Simulation summary

| Formula | Space group | Case | Theory | Mean distance from B to 3 C neighbours (for the defect's B) [Å] |
|---|---|---|---|---|
| 4H-SiC | P6$_{3}$mc, hexagonal | complex formed by Si-site B and a C monovacancy (B$_{\mathrm{Si}}$–V$_{\mathrm{C}}$), 4H polytype, charge 0, Cs symmetry | HSE06 at r2SCAN's lattice | 1.636 |